Simulation summary

With rev-vdW-DF2, we obtain for CH3 adsorbed on Si-terminated NiSi2(111) precovered with 5.2 CH2CHCH2 per nm² (1.15 nm² cell) (remark: the surface itself rearranges; the layer has a lower arrangement that the search missed; the search may have missed a lower arrangement of the layer) a net Bader charge on the adsorbate of -0.62 e, a work function change on adsorption of 0.13 eV and a highest harmonic wavenumber of the adsorbate of 3054 cm-1.